DFT results

When GeS2 (germanium disulfide) (I-42d, no. 122) is calculated with DFT (r2SCAN), the calculated smallest direct gap is 3.13 eV. We ran hybrid DFT (HSE06) on (NO2)(ClF2) (P2/m, no. 10) and found that its calculated smallest direct gap is 3.59 eV.